[r²SCAN+rVV10] Im-3m Li(110) on Pnma Fe3C(010), fit 2: work of interfacial separation = 1.98 J m-2, shortest distance across the interface = 2.15 Å, Φ(Li) − Φ(Fe3C) = -0.917 eV
[r²SCAN+rVV10] Mg (0001)/RbTbSe2 (10-14) interface, fit 2 (remark: this method failed a lab check: work of separation): work of interfacial separation = 0.425 J m-2
[r²SCAN+rVV10] Y3Ge4 (001)/rhombohedral MoS2 (0001) interface (remark: this method failed a lab check: work of separation): work of interfacial separation = 0.859 J m-2
[r²SCAN+rVV10] Pm-3m CsBr(110) on Pm-3m BaSnO3(110), fit 4: work of interfacial separation = 0.481 J m-2, shortest distance across the interface = 2.87 Å, potential step due to the interface dipole = -1.16 eV
[r²SCAN+rVV10] Cs (110)/SnNb2O6 (100) interface (remark: this method failed a lab check: work of separation): work of interfacial separation = 0.902 J m-2
[r²SCAN+rVV10] hexagonal GaN (11-20)/CaSb2O6 (10-12) interface: work of interfacial separation = 1.69 J m-2, shortest distance across the interface = 1.96 Å, potential step due to the interface dipole = 0.555 eV
[r²SCAN+rVV10] SrSn (010)/Cr (100) interface: work of interfacial separation = 1.31 J m-2, shortest distance across the interface = 2.70 Å, Φ(SrSn) − Φ(Cr) = -1.76 eV
[r²SCAN+rVV10] ThS2 (011)/ZnCO3 (10-14) interface: work of interfacial separation = 0.794 J m-2, shortest distance across the interface = 2.39 Å, potential step due to the interface dipole = -0.0883 eV
[r²SCAN+rVV10] AlSb (111)B/BaAl2O4 (0001) interface: work of interfacial separation = 1.70 J m-2, shortest distance across the interface = 1.84 Å, potential step due to the interface dipole = 1.30 eV
[r²SCAN+rVV10] CoSi (110)/BP (110) interface (remark: this method failed a lab check: work of separation): work of interfacial separation = 2.43 J m-2
[r²SCAN+rVV10] Fd-3m Ge(100) on Pnma CaZrO3(010): work of interfacial separation = 1.17 J m-2, shortest distance across the interface = 1.87 Å, potential step due to the interface dipole = 1.22 eV
[r²SCAN+rVV10] VTc (110)/TiS2 (0001) interface (remark: this method failed a lab check: work of separation): work of interfacial separation = 2.51 J m-2
[r²SCAN+rVV10] Fm-3m Cs2PtCl6(111) on P63/mmc InSe(0001): work of interfacial separation = 0.198 J m-2, shortest distance across the interface = 3.55 Å, potential step due to the interface dipole = -0.286 eV
[r²SCAN+rVV10] P-1 HfZrO4(101) [baddeleyite (-101)] on Pbcm CaNb2O4(011): work of interfacial separation = 2.81 J m-2, shortest distance across the interface = 1.97 Å, potential step due to the interface dipole = -0.110 eV
[r²SCAN+rVV10] Cu3Ge (100)/Al (111) interface: work of interfacial separation = 1.98 J m-2, shortest distance across the interface = 2.47 Å, Φ(Cu3Ge) − Φ(Al) = 0.746 eV
[r²SCAN+rVV10] BiInO3 (100)/Ge (110) interface: work of interfacial separation = 1.49 J m-2, shortest distance across the interface = 1.85 Å, potential step due to the interface dipole = -0.449 eV